{"formula": "Pt2GeSi", "sg": "Pmma, no. 51", "case": "(100) surface, film thickness 9.9 Å", "xc": "revPBE", "remark": "doubtful: it includes the strain energy of another functional's geometry", "E_surf [J m-2]": 0.39}